DFT results

[HSE06] MgCu2Ga [P4/mmm], +3.6% shear strain between [100] and [001] (remark: without LO-TO splitting): highest Γ-point phonon frequency = 296 cm⁻¹
[r2SCAN] KScTe2 [#160]: static dielectric constant = 14